Calculated properties

crystal, symmetry, system, method, ⁶⁹Ga quadrupolar coupling constant C_Q [MHz], atomic spin population (Voronoi partitioning) [electrons]
beta-gallium oxide, -, "Li substituting for Ga paired with Zn substituting for Ga, charge 0, spin 1/2, on the Ga site with 4 O at a mean 1.84 Å and the Ga site with 4 O at a mean 1.84 Å, about C1 symmetry, nucleus: Ga with 4 O at 1.82 to 1.87 Å, 1.87 Å from the atom with the most spin", PBEsol on HSE06 geometries, -16.0, -0.003
wurtzite GaN, P63mc, "Be on Ga's site next to P on N's site, charge 0, spin 1/2, about Cs symmetry, nucleus: Ga with 3 N at 1.92 to 1.93 Å and 1 P at 2.25 Å, 2.25 Å from the atom with the most spin", r²SCAN on HSE06 geometries, 8.54, 0.009